a-HfO2 (6.7 OH/nm²), HfCl4 adsorbed on a full inhibitor layer of 1,2,4-triazole (bound by triazole + OH* → C2H2N3* + H2O; 4.2 per nm²), less one molecule per cell,, slab cell with a surface area of 1.19 nm² | r2SCAN+rVV10 (remark: not checked against measurements; one patch of a glass that a learned potential made; the adsorbed precursor has a lower state, perhaps behind a barrier) | molecular adsorption energy (negative if bound) -1.41 eV